DFT results

With SevenNet-0+D3(BJ) (machine-learned potential), we obtain for Al$_7$GaC$_2$O$_8$ (Cm, No. 8) an E$_f$ of -2.22 eV per atom. With RPA@r²SCAN, we obtain for NaSrAlH$_6$ (F$\bar{4}$3m, No. 216) an E$_f$ of -0.39 eV per atom. Calculations on cubic YKFr2Br6 (Fm-3m) with r²SCAN yield an E$_f$ of -2.23 eV per atom. Calculations on RbAsH$_2$ (Imm2, No. 44) with r²SCAN yield an E$_f$ of -0.30 eV per atom. With SCAN, we obtain for HfPt$_7$ (Fm$\bar{3}$m, No. 225) an E$_f$ of -0.59 eV per atom. With PET-OMAD-S (machine-learned potential), we obtain for Sn$_2$Si$_3$C$_4$Ge (R3m, No. 160) an E$_f$ of 0.44 eV per atom. With r²SCAN, we obtain for Ga3AlSbAs3 (Pmm2) an E$_f$ of -0.40 eV per atom. With GGA-PBEsol, we obtain for NbOIBr (P1, No. 1) (remark: doubtful: it includes the strain energy of another functional's geometry) an E$_f$ of -1.59 eV per atom. Calculations on MoAl$_2$ (Cmcm, No. 63) with TM (remark: doubtful: it includes the strain energy of another functional's geometry) yield an E$_f$ of -0.29 eV per atom. With HSE, we obtain for LaCuIrP2 (I-4m2) an E$_f$ of -0.92 eV per atom. With GGA-PBEsol, we obtain for ZrIrAuAl (F$\bar{4}$3m, No. 216) an E$_f$ of -0.62 eV per atom. Calculations on HgGaAlSeTe$_3$ (P1, No. 1) with LAK (remark: doubtful: it includes the strain energy of another functional's geometry) yield an E$_f$ of -0.41 eV per atom. Calculations on RuTi$_3$CN (Amm2, No. 38) with r²SCAN yield an E$_f$ of -0.84 eV per atom. With TM, we obtain for MgSnAsSb (R3m, No. 160) an E$_f$ of -0.20 eV per atom. Calculations on In$_5$GaAs$_2$Sb$_4$ (C2, No. 5) with r²SCAN+rVV10 yield an E$_f$ of -0.23 eV per atom. Calculations on GaAl$_4$N$_5$ (I$\bar{4}$, No. 82) with r²SCAN+D3(BJ) (remark: doubtful: it includes the strain energy of another functional's geometry) yield an E$_f$ of -1.43 eV per atom.